Computed values

According to HSE06 on r²SCAN geometries, a Zn atom (bonded to 4 O; 3.59 Å from the defect) at interstitial H (charge -1; as H on metal; nearest metals Zn at 1.6 Å, Ga at 1.9 Å, Zn at 2.7 Å, Zn at 3.0 Å and Zn at 3.6 Å) in amorphous InGaZnO4 (remark: such values missed their lab check; a learned potential made the glass; usually not the lowest form at this charge) has a ⁶⁷Zn NMR quadrupolar coupling parameter C_Q of 21.0 MHz.